At the TASK on r2SCAN geometries level, 4H-SiC:Tl (P63mc, [Tl] = 1.3×10²¹ cm⁻³, 2.78% of Si sites) (periodic neutral impurity centers of 3m symmetry, hexagonal site with a first shell of 4 C, pristine r2SCAN lattice vectors, non-SOC calculation) (remark: not checked against measurements; another form is close in energy, and other methods may prefer it; its carriers are neither clearly free nor bound) shows a shift on doping of the lowest level into which the conduction band edge splits (minority spin) of 0.072 eV, a spectral weight of the lowest level into which the conduction band edge splits (minority spin) of 80 %, a shift on doping of the second-lowest level into which the conduction band edge splits (minority spin) of 0.386 eV and a spectral weight of the second-lowest level into which the conduction band edge splits (minority spin) of 15 %.
At the PBEsol on HSE06 geometries level, a complex of a substitutional oxygen impurity and a substitutional germanium impurity in diamond (C) (q = -1, S = 1/2, approximately C1 symmetry) shows a net spin on all the C atoms of 0.89 electrons, a net spin on all the Ge atoms of 0.01 electrons and a net spin on all the O atoms of 0.10 electrons.
At the DD-PBE0 on HSE06 geometries level, a complex of interstitial lithium and gallium-site calcium in wurtzite GaN (No. 186) (charge +1, spin 1/2, about Cs symmetry, nucleus: N with 3 Ga at 1.96 to 2.00 Å and 1 Ca at 2.17 Å, with the most spin) shows an isotropic ¹⁴N hyperfine coupling a of 30.0 MHz, an axial ¹⁴N hyperfine coupling b (A∥ = a + 2b) of 34.7 MHz, a quadrupole coupling eQVzz/h of ¹⁴N of 3.43 MHz and a net spin on the atom (in its Voronoi cell) of 0.722 electrons.
According to PBEsol on r2SCAN geometries, an Zr atom occupying an W site in amorphous W₅₀Si₂₀N₃₀ (site-averaged) (remark: not checked against measurements; a learned potential made the glass; some hops differ from the host atom's; sites were chosen for an easy hop of the host's atom) has a binding energy to a neighbouring W vacancy (positive if they attract) of 0.63 eV.
According to r²SCAN, a Ga atom (bonded to 4 O; 3.98 Å from the defect) at an O vacancy holding one H (charge -1; as H on metal; the missing O was bonded to 1 In and 2 Ga; nearest metals Ga at 1.9 Å, In at 2.0 Å, Ga at 2.5 Å, Zn at 2.7 Å and In at 3.1 Å) in amorphous multicomponent oxide with In, Ga and Zn cations in a mole ratio of 1:2:1 (remark: such values missed their lab check; a learned potential made the glass; metals trap two of the electrons, and in HSE06 such forms are almost never as stable as charge +1; includes a lasting rearrangement of the glass) has a quadrupole coupling C_Q of ⁷¹Ga of -11.9 MHz and a field-gradient asymmetry η of 0.84.
According to ωB97X-D3(BJ), the initial complex formed between MoO₂(OH)Cl and H₂O in the gas phase before protolytic cleavage to MoO₂(OH)₂ and HCl (spin multiplicity 1) has a Mo-Cl distance (bond that the reaction breaks) of 2.30 Å, a Mo-Cl Mayer bond order (bond that the reaction breaks) of 0.90, a H-O distance (bond that the reaction breaks) of 0.97 Å, a H-O Mayer bond order (bond that the reaction breaks) of 0.96, a Mo-O distance (bond that the reaction forms) of 2.43 Å and a Mo-O Mayer bond order (bond that the reaction forms) of 0.26.
According to r2SCAN+rVV10, the reaction Zr(N2H4)2* + 4 F* → Zr vacancy + ZrF4(N2H4)2(g) at a top Zr atom (originally bonded to 6 F) on (100) face of β-ZrF₄ (1.54 nm² slab cell) (remark: not checked against measurements; a state may be metastable) has a desorption energy of the etch product of 4.37 eV.
According to r2SCAN+rVV10, Hf₀.₅Zr₀.₅O₂ + 6.25 at.% Sr + 6.25 at.% W (cation basis), orthorhombic Pbca, antipolar (zero stress, one Hf₁₄Zr₁₄Sr₂W₂O₆₄ special quasirandom structure (SQS)) has a mean Bader charge of Sr of 1.59 e, a mean Bader charge of Hf of 2.73 e, a mean Bader charge of Zr of 2.69 e, a mean Bader charge of W of 3.14 e and a mean Bader charge of O of -1.33 e.